Computed values

formula & functional & remark & result \\
\hline
amorphous Ga0.6Si0.4O1.46N0.16 on GaN & r2SCAN with hybrid band edges & a learned potential made the glass & VBO (barrier for holes) 0.901 eV \\
ZrO₂/crystalline Ti₃Zn interface & r2SCAN with HSE06 band edges & a learned potential made the glass; doubtful & p-type Schottky barrier height 4.134 eV \\
crystalline Hf3Au on amorphous Al2O3 & r2SCAN with HSE06 band edges & a learned potential made the glass; doubtful & p-type Schottky barrier height 4.677 eV \\
AlSn on amorphous HfO2 & r2SCAN with HSE06 band edges & a learned potential made the glass; doubtful & p-type Schottky barrier height 4.287 eV \\
Ga₀.₆Er₀.₄O₁.₀₉N₀.₂₇–4H-SiC interface & r2SCAN with hybrid band edges & a learned potential made the glass; 4f levels left out & VBO (barrier for holes) 1.75 eV \\
Al₂O₃/Cd interface & r2SCAN with HSE06 band edges & a learned potential made the glass; doubtful & p-type Schottky barrier height 4.576 eV \\
SiO₂/Be interface & r2SCAN with HSE06 band edges & a learned potential made the glass; doubtful & p-type Schottky barrier height 5.457 eV \\
HfSiO₄/ScSn interface & r2SCAN with HSE06 band edges & a learned potential made the glass; doubtful & p-type Schottky barrier height 5.018 eV \\
HfO₂/crystalline MoScN₂ interface & r2SCAN with HSE06 band edges & a learned potential made the glass; doubtful & p-type Schottky barrier height 4.253 eV \\
ZrO₂/crystalline NbPt interface & r2SCAN with HSE06 band edges & a learned potential made the glass; doubtful & p-type Schottky barrier height 3.771 eV \\
Ge₀.₇Hf₀.₃O₂–GaN interface & r2SCAN with hybrid band edges & a learned potential made the glass & VBO (barrier for holes) 1.935 eV \\
Al₂O₃/crystalline Al₃Ta interface, with 2 O/nm² at the interface & r2SCAN with HSE06 band edges & a learned potential made the glass; doubtful & p-type Schottky barrier height 4.69 eV \\
HfO₂/crystalline W₃Ta interface & r2SCAN with HSE06 band edges & a learned potential made the glass; doubtful & p-type Schottky barrier height 4.01 eV \\
monolayer BiOBr on TaSe2 & r2SCAN+rVV10 with HSE06 band edges & this method failed a lab check: a barrier's change between two contacts, against spectra & p-type Schottky barrier height 2.393 eV \\
Pt3Hf on amorphous ZrO2 & r2SCAN with HSE06 band edges & a learned potential made the glass; doubtful & p-type Schottky barrier height 3.271 eV \\
C2/c Pd5B2(100) on Fm-3m PbF2(111) & r2SCAN+rVV10 with HSE06 band edges & this method failed a lab check: a barrier's change between two metals on one substrate & p-type Schottky barrier height 3.46 eV \\
ZrO₂/crystalline Hf₃ZrC₄ interface, with 4.5 O/nm² at the interface & r2SCAN with HSE06 band edges & a learned potential made the glass; doubtful & p-type Schottky barrier height 4.482 eV \\
ZrO₂/Bi₃Mn interface & r2SCAN with HSE06 band edges & a learned potential made the glass; doubtful & p-type Schottky barrier height 3.586 eV \\
HfSiO₄/crystalline Hf₃ZrC₄ interface, with 4.5 O/nm² at the interface & r2SCAN with HSE06 band edges & a learned potential made the glass; doubtful & p-type Schottky barrier height 4.873 eV \\
Zn₀.₈Si₀.₂O₀.₈₇N₀.₂₂–GaN interface & r2SCAN with hybrid band edges & a learned potential made the glass & VBO (barrier for holes) -0.146 eV \\
HfO₂/RhTc interface & r2SCAN with HSE06 band edges & a learned potential made the glass; doubtful & p-type Schottky barrier height 3.535 eV \\
Al₂O₃/crystalline OsZn interface & r2SCAN with HSE06 band edges & a learned potential made the glass; doubtful & p-type Schottky barrier height 3.933 eV \\
ZrO₂/crystalline Ti₃AlN₄ interface, with 4.5 O/nm² at the interface & r2SCAN with HSE06 band edges & a learned potential made the glass; doubtful & p-type Schottky barrier height 3.249 eV \\
ZrO₂/largely disordered La interface, with 7 O/nm² at the interface & r2SCAN with HSE06 band edges & a learned potential made the glass; doubtful & p-type Schottky barrier height 4.359 eV \\